Computed values

InAlCl4 (P21/c); HSE06 hybrid DFT; calculated least direct gap: 5.00 eV; calculated band gap with spin-orbit coupling: 4.94 eV